DFT results

Crystal & Space group & Method & Result \\
\hline
VPt₃Te₈ & P2/m, monoclinic & PBE+D3(BJ) & density 9.361 g/cm³; mean distance to the nearest neighbour 2.698 Å; lattice constant a 5.286 Å; lattice constant b 3.981 Å; lattice constant c 13.97 Å; β of the conventional cell 90.27 ° \\
MnPtNi₆ & P4/mmm, tetragonal & DFT-PBE & density 10.58 g/cm³; mean distance to the nearest neighbour 2.532 Å; lattice constant a 3.611 Å; lattice constant c 7.245 Å; mean distance from the Mn site to its 12 nearest neighbours 2.534 Å \\
Au₄Ge₃ & R3̄m, rhombohedral & PBE+D3(BJ) & density 12.89 g/cm³; mean distance to the nearest neighbour 2.570 Å; lattice constant a 3.151 Å; lattice constant c 45.20 Å; mean distance from the Ge site to its first shell of neighbours 2.647 Å \\
HfLiGa & P6̄m2, hexagonal & DFT-PBE & density 8.162 g/cm³; mean distance to the nearest neighbour 2.684 Å; lattice constant a 4.396 Å; lattice constant c 3.101 Å; mean distance from the Li site to its 3 nearest neighbours 2.538 Å \\